DFT results

free pair of neutral bromine and technetium atoms, lowest-energy electronic solution found, classical scattering integral over the repulsive part of the pair potential, energy as E_CM
functional: scalar-relativistic ωB97M-V
remark: not checked against measurements
cross section for momentum transfer at an energy of 100 eV: 4.64 Å²
cross section for momentum transfer at an energy of 300 eV: 2.96 Å²
cross section for momentum transfer at an energy of 1000 eV: 1.59 Å²
cross section for momentum transfer at an energy of 3000 eV: 0.836 Å²

gaseous Mo(NtBu)2(NMe2), name: bis(tert-butylimido)(dimethylamido)molybdenum
functional: ωB97M-V//ωB97X-D3(BJ)
contribution of molybdenum 4d atomic orbitals to the molecular orbital that loses an electron on vertical ionization: 58 %
contribution of molybdenum 5s atomic orbitals to the molecular orbital that loses an electron on vertical ionization: 22 %
contribution of nitrogen 2p atomic orbitals to the molecular orbital that loses an electron on vertical ionization: 14 %
root-mean-square orbital radius r_rms of the electron removed by vertical ionization: 1.6 Å

the second transition state in the aqueous cleavage of the Si-N bond of SiF3-NHSiH3 (a cluster model of silicon nitride) by water, 3 further explicit waters, in pure water, associative path; at this point: H transfer
functional: ωB97M-V/SMD//B3LYP-D4
Si(central)–N(leaving) Wiberg index: 0.77
charge of the central Si in Knizia's intrinsic atomic orbital scheme: 1.97 e
q_IAO(leaving N): -1.20 e

monoclinic HfO₂, rhodium substitutional on hafnium, total magnetic moment 1 μB for q = 0 and 0 μB for q = -1
functional: HISS
remark: such values missed their lab check
vertical emission energy for radiative capture of an electron by the defect in charge state 0: 3.55 eV
Franck-Condon photoionization energy for electron release from charge -1: 5.30 eV

diamond cubic Si (Fd-3m), interstitial Zr, net spin 3 μB at charge +1 and 2 μB at charge 0
functional: DD-r²SCAN
remark: the spin is unsure; such values missed their lab check
Franck–Condon shift d_FC in charge state +1, from the geometry of charge state 0: 0.06 eV
Huang–Rhys S of the final charge state +1 after a vertical transition at the geometry of charge state 0: 2.1
effective phonon energy at charge +1, +1/0 configuration coordinate: 29 meV
Franck–Condon shift d_FC in charge state 0, from the geometry of charge state +1: 0.05 eV
Huang–Rhys S of the final charge state 0 after a vertical transition at the geometry of charge state +1: 1.9
effective phonon energy at charge 0, +1/0 configuration coordinate: 29 meV

gaseous IrF3
functional: PBE0-D3(BJ)
molecular dipole: 2.08 D
HOMO eigenvalue: -8.54 eV
theoretical HOMO-LUMO energy gap: 3.99 eV
ZPE correction to the electronic energy: 15.6 kJ mol⁻¹
molar entropy under standard conditions of pressure, 298 K: 323 J/(mol K)
harmonic IR peak position of the most intense band: 711 cm⁻¹

hydroxylated α-Al₂O₃(0001) surface with 15.3 bridging OH groups per nm², B atom (in BCl2; bonded to 2 Cl, and to O of the surface) of the adsorbed product of the step O-H* + BCl3 → O-BCl2* + HCl, coverage = 0.73/nm2
functional: HSE06 ΔSCF on r²SCAN+rVV10 geometries
remark: its lab check passed, but had no case like this; the product may have lower forms; less sure, as electrons probably drifted into a level that the hole pulls down
BE(B 1s) relative to E_vac of the surface prior to adsorption (single-line experimental calibration): 197.52 eV

amorphous InGaZnO4 (cooled at 3 K/ps), O atom (bonded to 1 In, 1 Ga and 2 Zn; 2.90 Å from the defect) at an O vacancy holding one H (charge +1; as H on metal; the missing O was bonded to 3 Ga; nearest metals Ga at 1.6 Å, Ga at 2.1 Å, Ga at 2.7 Å, Ga at 2.8 Å and In at 3.3 Å)
functional: DFT-r2SCAN
remark: not checked against measurements; a learned potential made the glass; includes a lasting rearrangement of the glass; without the cell's charged background, about 0.2 eV higher per unit of positive charge; with the core hole its sign may differ
ΔE_B(O 1s, initial state) with respect to the pristine-film O average: -0.03 eV
initial-state O 1s core-level binding energy shift relative to the same atom in the defect-free structure: -0.19 eV

elementary step Mo(N(CH₃)₂)(ads) → Mo(ads) + N(CH₃)₂(ads) on the Mo(321) surface
functional: optB88-vdW//rev-vdW-DF2
remark: the same calculation in rev-vdW-DF2 missed its lab check
intrinsic activation energy of the surface step, from the adsorbed reactant: 0.35 eV

cyclo[CH2CH2CH2CH2CH2] adsorbed on Si-terminated MnP-type RhSi(011) (axes b < a < c)
functional: rev-vdW-DF2
longest intra-adsorbate C-C bond length: 1.55 Å

Zr6CoAs2 (P-62m), r2SCAN structure
functional: LAK + Boltzmann transport with a constant mean free path
remark: not checked against measurements
Δρ_⊥/ρ_0 (orbital, averaged over three axes, Bλ = 100 T·nm): 1.0 %
Δρ_⊥/ρ_0 (orbital, averaged over three axes, Bλ = 1000 T·nm): 36 %
orbital magnetoresistance with field parallel to current (average of three axes, B times mean free path = 100 T nm): 0.58 %
orbital magnetoresistance with field parallel to current (average of three axes, B times mean free path = 1000 T nm): 20 %

rutile TiO2 with 1 Nd for Ti and 1 Ta for Ti in 8 formula units, lowest arrangement found, stress-free, space group P1, the ideal rutile cell's axes a ≤ b
functional: r²SCAN+rVV10
remark: not checked against measurements; functionals give different forms of the rutile cell; undoped rutile TiO2 comes out much too soft; includes local shifts around the defects
average polar shift of Ti in the a direction: 0.082 Å
b component of the average Ti polar displacement: 0.032 Å
site-averaged Ti polar displacement δ_c: 0.023 Å

bare Ge(100), with buckled dimers (p(2×2)), recoil ejection of Ge from the surface, kick along the outward normal to the Ge atom, which has 4 Ge-Ge bonds to the surface and lies 1.62 Å below the highest atom, 1.28 nm² cell at 0 K
functional: DFT-r2SCAN
mean length of its Ge-Ge bonds to the surface (before the kick): 2.49 Å

Si₃N₄ in the amorphous state, reaction Si-N + HF → Si-F + H-N of one molecule with one Si-N bond, one scissile bond of 1.66 Å selected for a low-lying transition state, with 4 N around the target Si and 3 Si around the leaving N, whose other bonds are at 113° and 121° to it
functional: PBE0-D3(BJ) on r²SCAN+rVV10 geometries
remark: not checked against measurements; a learned potential made the glass
energy of the molecular precursor state relative to the gas-phase molecule plus the empty glass: -0.52 eV

α-cristobalite SiO₂(101) surface with a single-silanol density of 4.9 nm⁻², reaction O-Hf(C5H5)(NMe2)2* + H2 → O-HfH(C5H5)(NMe2)* + HNMe2 (co-reactant's ligand exchange; following O-H* + HfCp(NMe2)3 → O-Hf(C5H5)(NMe2)2* + HNMe2; the grafted Hf is bonded to one O of the surface), 1.63 nm² simulation cell
functional: RPBE//r²SCAN+rVV10
remark: not checked against measurements
adsorption energy before reaction, E(adsorbed) − E(separated): 0.05 eV

overlayer of Al₂O₃ on (001)-oriented GaAs terminated by arsenic atoms, Al atom (bonded to 5 O at 1.74 to 2.08 Å; 5.2 Å into the amorphous Al2O3 from the interface) in a stack
functional: r²SCAN ΔSCF on HSE06 geometries
remark: atoms' shifts narrowly missed their lab check; one small model of the interface; the frozen core made Al's shifts 12% off in test molecules
core-level shift (CLS) of Al 2p from its mean binding energy at interior sites of the amorphous Al₂O₃: 0.08 eV

Sr-Zr co-doped wurtzite GaN with 12.5% Sr and 12.5% Zr on the cation sites, σ = 0, monodomain, single SQS configuration, Ga₃₆Sr₆Zr₆N₄₈
functional: DFT (LDA)
remark: the same calculation in r2SCAN+rVV10 missed its lab check
d33: 7.1 pm/V
d31: -3.5 pm/V
d15: -5.2 pm/V
thin-film piezoelectric coefficient d33,f along c, substrate-clamped: 4.15 pm/V

gaseous bis(trimethylsilyl)selenium (Se(SiMe3)2), C atom (bonded to 3 H and Si; one of 6 alike), free gas-phase molecule
functional: r²SCAN ΔSCF on r²SCAN+rVV10 geometries
remark: its lab check passed, but lacked some of these elements
C 1s XPS binding energy on the vacuum scale with single-line experimental calibration: 289.73 eV
C 1s BE shift from C with 4 bonded H neighbors in CH₄ vapor: -1.11 eV
C 1s initial-state shift vs. C bound to 4 H in CH₄(g): -0.04 eV
screening term in ΔE_B(C 1s) relative to C bound to 4 H in CH₄(g): -1.07 eV

atomic oxygen adsorbed on the Si-terminated (111) surface of CoSi₂ with 3.6 preadsorbed CO per nm², periodic surface cell of 1.12 square nanometres
functional: r²SCAN+rVV10//rev-vdW-DF2
remark: the same calculation in rev-vdW-DF2 missed its lab check on clean surfaces
ΔE_form (ref. H₂O(g) and H₂(g)): -0.20 eV
adsorption energy relative to that on the clean surface (positive = destabilized): -0.07 eV

an O vacancy with added N near the interface of amorphous SiO2 on amorphous InGaZnO4, 0.8 Å into the amorphous InGaZnO4 from interface 1
functional: DFT-r2SCAN
remark: one site in one model; the glass itself may hold the carrier; the passivant doesn't stay bonded at the defect; includes a wider rearrangement of the stack; an unsure charge correction; its depth differs with its charge; the same calculation in HSE06 missed its lab check
(+4/+3) charge transition level above the VBM of amorphous InGaZnO₄: 0.94 eV

Ru(dmbd)(CO)3 adsorbed on Ru(0001) precovered with 1.3 dmbd per nm², 1.59 nm² cell, dmbd: 2,3-dimethylbutadiene
functional: r²SCAN+rVV10//rev-vdW-DF2
remark: the same calculation in rev-vdW-DF2 missed its lab check on clean surfaces; a ligand is bound by another atom than usual
adsorption energy (negative values indicate binding): -4.31 eV

the gas-phase reaction CoCp(CO)2 + Si(CH3)(OSiH3)3 → Co(CH3)(CO)2 + Si(OSiH3)3(cyclo[CHCHCHCHCH]), second reactant: a molecular model of a methyl; surface modeled: a low-k organosilicate
functional: ωB97X-D3(BJ)
length of the reacting Co–C bond in the first reactant: 2.06 Å
Co–C Mayer bond order in the first reactant (reacting bond): 2.08
Hirshfeld stockholder charge of the first reactant's cobalt atom: 0.00 e
Si–C bond length (reacting bond, second reactant): 1.84 Å
Mayer bond order in reactant 2 of the Si–C bond involved in the reaction: 1.22
Hirshfeld atomic charge of Si at the reaction center in reactant 2: 0.57 e

amorphous In-Ga-Zn oxide (In:Ga:Zn = 4:1:1), O atom (bonded to 2 In and 1 Zn; 3.17 Å from the defect) at interstitial H (charge -1; as H on metal; nearest metals In at 1.8 Å, In at 2.1 Å, Zn at 2.2 Å, Zn at 2.8 Å and Ga at 3.0 Å)
functional: DFT-r2SCAN
remark: such values missed their lab check; a learned potential made the glass; the structure isn't a minimum in HSE06; usually not the lowest form at this charge
C_Q (e²qQ/h) of ¹⁷O: 2.10 MHz
asymmetry parameter of the nuclear quadrupole interaction: 0.57

Pca2_1 ZrO₂ (110) slab in vacuum (16 cation layers), polar along c, both faces bare
functional: r²SCAN+rVV10
remark: the same calculation in HSE06 missed its lab check; the k-mesh can miss a band edge
ionisation energy from the bulk band edge (mean of both faces): 6.11 eV